Q: What does rev-vdW-DF2 give for the band of the C-O stretch of CO bonded to Mo (the lower in wavenumber of 2 such; 4 modes per cell) at the reacting site after the step Mo(CO)6 → Mo(CO)5* + CO on α-cristobalite SiO2(101) with 4.9 single silanols per nm² (1.6 nm² cell) (remark: the product may have lower forms)?
A: The d_avg of the bonds involved in the stretching mode is 1.159 Å.

Task: estimate the rev-vdW-DF2 result for the band of the Hf-O stretch of OH bonded to Hf (mixed with the torsion of OH bonded to Hf; one mode per cell) at the reacting site before the step OH* + EtSH → SEt* + H2O on hydroxylated (-111)-oriented monoclinic HfO2 surface with 2.3 × 10¹⁴ terminal and 2.3 × 10¹⁴ bridging OH per cm² (cell area 1.3 nm²).
Answer: d_avg of the bonds involved in the stretching mode 2.050 Å

Task: estimate the r2SCAN+rVV10 result for the band of the antisymmetric Mo-O stretch of O bonded to Mo (one mode per cell) at the reacting site after the step Si-H* + MoO2Cl2 → Si-MoO2Cl* + HCl on Si(110), with one H on each top Si atom (1.3 nm² cell) (remark: the product may have lower forms).
Answer: d_avg of the bonds involved in the stretching mode 1.685 Å and Cartesian IFC between the bonded atoms in the bond direction 48.9 eV/Å²

Task: estimate the DFT-PBEsol result for the band of the Mo-N stretch of NH2 bonded to Mo (one mode per cell) at the reacting site after the step N-MoF5* + NH3 → N-MoF4(NH2)* + HF (earlier: MoF6 binds at N-H and loses F as HF; one surface proton had also moved) on β-Si3N4(0001) functionalized with NH2 at 6.0/nm² and NH at 6.0/nm² (cell area 1.5 nm²) (remark: the product may have lower forms).
Answer: d_avg of the bonds involved in the stretching mode 1.932 Å

Task: estimate the DFT-PBEsol result for the band of the symmetric N-H stretch of NH2 bonded to Al and Hf (one mode per cell) at the reacting site after the step N-H* + HfCl4 → N-HfCl3* + HCl on NH2/H-terminated AlN(10-10) (one NH2 on each surface Al, one H on each surface N) (cell area 0.9 nm²) (remark: the product may have lower forms).
Answer: d_avg of the bonds involved in the stretching mode 1.031 Å

Q: What does DFT-PBEsol give for the band of the O-H stretch of OH bonded to Ge (2 modes per cell) at the reacting site before the step O-H* + Hf(NMe2)4 → O-Hf(NMe2)3* + HNMe2 on OH/H-terminated Ge(100)-(2×1) (one of each per dimer, all OH on the same side of the dimer row) (cell area 1.3 nm²)?
A: The d_avg of the bonds involved in the stretching mode is 0.976 Å.

Task: estimate the r2SCAN+rVV10 result for the band of the Si-O stretch of OH bonded to Si (mixed with the motion of the slab's own bonds; 2 modes per cell) at the reacting site before the step O-H* + SiMe3(NMe2) → O-SiMe3* + HNMe2 on OH-functionalized 4H-SiC(0001) with one group per top-layer Si atom (cell area 1.0 nm²) (remark: an idealized termination).
Answer: d_avg of the bonds involved in the stretching mode 1.654 Å and Cartesian IFC between the bonded atoms in the bond direction 23.5 eV/Å²

Q: What does DFT-PBEsol give for the band of the O-C stretch of CH3 bonded to O (mixed with the skeletal bend at Ru bonded to O and 9 Ru; one mode per cell) at the reacting site before the step OMe* + H* → MeOH (earlier: MeOH dissociates at a bond to H) on bare Ru(0001) surface (cell area 1.0 nm²)?
A: The d_avg of the bonds involved in the stretching mode is 1.429 Å.